Calculations on BNdPt4 (No. 191) with r²SCAN+rVV10 yield an E_f of -0.8 eV/atom.

Calculations on scandium(III) iodide (No. 194) with r²SCAN+rVV10 yield an E_f of -1.3 eV/atom. Experimentally, ScI3 (FeCl3 type, R-3) has a formation enthalpy of -552 kJ/mol (298 K).